Simulation summary

When an O vacancy near the interface of SiO2 on Si(001) (model 3) (2.7 Å into the amorphous SiO2 from interface 1, at a site bonded to 2 Si) is calculated with DFT-r2SCAN (remark: one site in one model; shallow levels aren't counted), the stable charge across the gap of Si is 0.00 e.